{"compound": "α-cristobalite SiO2 cut along the (101) plane and hydroxylated to 4.9 Q³ Si–OH groups per nm²", "system": "etch step (*O)3Si(NH2) + HF(g) + H2O(g) → (*O)2SiF(NH2) + *OH + H2O(g) (HF breaking the Si-O back bond, with H2O as the proton's relay), supercell cross-section 1.63 nm²", "method": "r2SCAN+rVV10", "remark": "this method missed its lab check on barriers; a proton is already shared or passed in the adsorbed state; other bonds change too", "activation energy from the adsorbed state [eV]": 1.34}